Computed values

PBEsol ΔSCF on r2SCAN+rVV10 geometries run on hydrogen-passivated Si(100)-2×1 surface with a single H on every dimer atom, C atom (in CO2; bonded to 2 O, and to Si of the surface) of reacted CO2 (inserted into a surface Si-Si bond), 0.85 nm⁻² coverage (remark: not checked against measurements; other products may be lower; less sure, as electrons probably drifted into a level that the hole pulls down) finished: core-level C 1s binding-energy shift (relative to C bonded to 2 O in gaseous CO2) = -5.35 eV
HSE06 on r2SCAN geometries run on amorphous In-Ga oxide (In:Ga = 1:2), Ga atom (bonded to 5 O; to 4 O without the defect; 3.50 Å from the defect) at an O vacancy (charge 0; the missing O was bonded to 2 In and 2 Ga; nearest metals Ga at 1.8 Å, In at 1.8 Å, Ga at 2.2 Å, In at 2.8 Å and Ga at 3.5 Å) (remark: such values missed their lab check; a learned potential made the glass; includes a lasting rearrangement of the glass) finished: quadrupole coupling C_Q of ⁷¹Ga = -19.5 MHz
a collision-limit estimate on PBE0-D3(BJ) run on the gas-phase reaction AlH2(OMe) → AlH2 + OMe (remark: not checked against measurements) finished: log10 of an upper bound on the high-pressure rate constant in s⁻¹ (200 °C) = -32.0, log10 of an upper bound on the high-pressure rate constant in s⁻¹ (300 °C) = -23.3, log10 of an upper bound on the high-pressure rate constant in s⁻¹ (400 °C) = -17.2
r2SCAN run on (213) twin interface in MnP-type NiSi (remark: not checked against measurements) finished: grain boundary energy = 0.799 J/m², excess volume per area = 0.06 Å
PBE0-D3(BJ)//ωB97X-D3(BJ) run on gas-phase dissociation W(iPr)F5 → WF5 + iPr (remark: not checked against measurements) finished: bond dissociation energy at 0 K = 1.81 eV
r2SCAN+rVV10 run on AlEt3 adsorbed on hydroxylated rutile SnO2(110), with 4.7 terminal OH and 4.7 bridging OH per nm², coverage 0.78 per nm², intact (remark: the gap nearly closes, so it's sensitive to the cell and method; at best metastable, as a reacted form is lower in r2SCAN+rVV10) finished: net Bader charge on the adsorbate = 0.14 e, vacuum level shift on adsorption = 0.33 eV
r2SCAN-D4//ωB97X-D3(BJ) run on gas-phase reaction MoOF4 + Si(OH)(OSiH3)3 → MoO(OH)F3 + SiF(OSiH3)3, second reactant: a molecular model of a lone silanol; surface modeled: silica (remark: not checked against measurements) finished: activation enthalpy at 298 K (from separated reactants, singlet path) = 9.6 kJ/mol
r2SCAN run on polar orthorhombic (Pca21) ZrO2 with Ti on 6.25% of the cation sites, (111) film at +2% biaxial strain, one quasi-random Zr30Ti2O64 cell, uniform polarization reversal with the polar and spacer layers swapping roles (remark: the same calculation in r2SCAN+rVV10 missed its lab check; real films switch at far lower fields) finished: intrinsic coercive field from the path's steepest slope (forward) = 5.5 MV/cm, intrinsic coercive field from the path's steepest slope (backward) = 5.4 MV/cm
ωB97M-V//ωB97X-D3(BJ) run on dissociative electron ionisation of an isolated IrHCl molecule into IrH⁺, atomic chlorine and 2 outgoing electrons (remark: not checked against measurements) finished: thermochemical threshold energy at 0 K = 12.22 eV
a collision-limit estimate on ωB97M-V//PBE0-D3(BJ) run on gas-phase reaction AlH2(OtBu) → AlH(OtBu) + H (remark: not checked against measurements) finished: log10 of an upper bound on the high-pressure rate constant in s⁻¹ (200 °C) = -22.9, log10 of an upper bound on the high-pressure rate constant in s⁻¹ (300 °C) = -15.9, log10 of an upper bound on the high-pressure rate constant in s⁻¹ (400 °C) = -11.1
LAK ΔSCF on r2SCAN geometries run on TiN(001)/m-HfO2(010)/TiN(001) (+3.7 O/nm²), O atom (bonded to 1 Ti at 1.96 Å and 2 Hf at 2.02 to 2.04 Å; 0.1 Å from the defect's centre; 1.9 Å into the monoclinic HfO2(010) from the electrode's outer plane) at an O vacancy (2.0 Å into the monoclinic HfO2(010) from the electrode's outer plane) in a stack (remark: atoms' shifts narrowly missed their lab check; one small model of the interface; includes a wider rearrangement of the stack; atoms move off their sites; the defect has rebonded away from its first site) finished: core-level O 1s binding-energy shift (relative to the same atom without the defect) = -0.43 eV
RPA@PBEsol//r2SCAN+rVV10 run on BCl3 adsorbed on α-cristobalite SiO2(101) with 2.4 OSiMe3 and 2.4 OH per nm², coverage 0.61 per nm², intact (remark: not checked against measurements; distant slab atoms move, so it may depend on the cell's size; one of several forms of this termination; at best metastable, as a reacted form is lower in r2SCAN+rVV10) finished: adsorption energy (negative if bound) = -0.32 eV
transition-state theory on r2SCAN+rVV10 run on amorphous MoO3 with 4.1 OH per nm² (a model of molybdenum's native oxide), reaction O-H* + MoO2Cl2 → O-MoO2Cl* + HCl, 1.46 nm² cell, gas at 10 Pa (remark: this method missed its lab check on sticking probabilities; an upper limit; from a constrained structure, not a true saddle; one patch of a glass that a learned potential made; with estimated vibrations) finished: Arrhenius activation energy of the reaction from the adsorbed state (250 °C) = 0.96 eV, log10 of the prefactor of the reaction from the adsorbed state in s⁻¹ (250 °C) = 13.2, log10 of the rate constant of the reaction from the adsorbed state in s⁻¹ (250 °C) = 3.9, log10 of the reaction probability per collision (250 °C) = -5.7
PBEsol ΔSCF on HSE06 geometries run on amorphous In3GaZn2O8 with an amorphous HfO2 overlayer, Zn atom (bonded to 4 O at 1.91 to 2.05 Å; 2.4 Å into the amorphous In3GaZn2O8 from the interface) in a stack (remark: atoms' shifts narrowly missed their lab check; one small model of the interface) finished: core-level Zn 2p binding-energy shift (relative to the mean line inside the amorphous In3GaZn2O8) = -0.33 eV, initial-state part of the Zn 2p shift (relative to the mean line inside the amorphous In3GaZn2O8) = -0.23 eV, final-state (screening) part of the Zn 2p shift (relative to the mean line inside the amorphous In3GaZn2O8) = -0.10 eV
r2SCAN-D4//ωB97X-D3(BJ) run on reaction TaFCl(g) + e⁻ → TaF⁻(g) + Cl(g) (remark: not checked against measurements; a ground state's spin is unsure) finished: thermochemical threshold energy at 0 K = 4.61 eV
r2SCAN ΔSCF on r2SCAN+rVV10 geometries run on gaseous carbon tetrachloride (CCl4), Cl atom (bonded to C; one of 4 alike), molecule in vacuo finished: core-level Cl 2p3/2 binding energy (from the vacuum level, calibrated to one measured line) = 206.87 eV, core-level Cl 2p3/2 binding-energy shift (relative to Cl bonded to H in gaseous HCl) = -0.52 eV, initial-state part of the Cl 2p3/2 shift (relative to Cl bonded to H in gaseous HCl) = 0.72 eV, final-state (screening) part of the Cl 2p3/2 shift (relative to Cl bonded to H in gaseous HCl) = -1.24 eV
optB88-vdW//rev-vdW-DF2 run on reaction MoO2Cl2* + H* → MoO2Cl* + HCl* on Mo/Si-terminated tetragonal MoSi2(110) (remark: this method puts whole depositions too far uphill) finished: reaction energy (each species adsorbed separately) = 1.31 eV
r2SCAN+rVV10 run on (001) surface of tetragonal (P42/nmc) Hf0.5Zr0.5O2, indexed on the primitive cell, with water at a chemical potential of -1.5 eV from a free molecule's energy at 0 K, lowest termination found (remark: not checked against measurements) finished: surface energy = 1.70 J/m², water coverage = 0 H2O per nm²
optB88-vdW//rev-vdW-DF2 run on the reaction AlCpI2* → AlCpI* + I* on Al-terminated γ-TiAl(110) (remark: the same calculation in rev-vdW-DF2 missed its lab check; the barrier may be too low, as DFT didn't follow the whole path) finished: activation barrier from the adsorbed reactant = 0.62 eV, energy of the transition state relative to the gas-phase reactant = -1.32 eV
r2SCAN run on rhombohedral YOF, B_F center finished: distance from the B atom to its nearest neighbour, O (charge +4) = 1.39 Å, displacement of the B atom from the lattice site (charge +4) = 1.52 Å, distance from the B atom to its nearest neighbour, O (charge +2) = 1.41 Å, displacement of the B atom from the lattice site (charge +2) = 0.89 Å, distance from the B atom to its nearest neighbour, Y (charge -3) = 2.24 Å, displacement of the B atom from the lattice site (charge -3) = 0.04 Å
ωB97M-V//ωB97X-D3(BJ) run on gaseous SnF4(NCMe), name: (acetonitrile)tetrafluorotin finished: change in the cation's energy on relaxing from the neutral's geometry (the cation is rearranged) = -2.50 eV, change in the anion's energy on relaxing from the neutral's geometry (the anion is in loosely held pieces) = -2.17 eV
rev-vdW-DF2 run on HCOOH* → COOH* + H* on Mo(111) (remark: not checked against measurements) finished: reaction energy (each species adsorbed separately) = -0.33 eV
B2GP-PLYP-D3(BJ)//ωB97X-D3(BJ) run on gaseous GaCl2(NH3), name: amminedichlorogallium (remark: not checked against measurements) finished: vertical ionization energy = 7.95 eV, adiabatic ionization energy = 6.61 eV, vertical electron affinity = 1.36 eV, adiabatic electron affinity (the anion is in loosely held pieces) = 2.36 eV, anion vertical detachment energy (the anion is in loosely held pieces) = 3.89 eV
r2SCAN+rVV10//rev-vdW-DF2 run on the reaction H2* → 2 H* on Si-terminated IrSi(011) (axes b < a < c) (remark: not checked against measurements) finished: reaction energy (each species adsorbed separately) = -0.99 eV